Calculated properties

ScAgGe (P-62m) by PET-OMat-S (machine-learned potential) → mean atomic volume 18.7 Å³ per atom
monoclinic Ge1 O8 Si2 Sn1 (C2) by PBEsol → mean atomic volume 15.4 Å³ per atom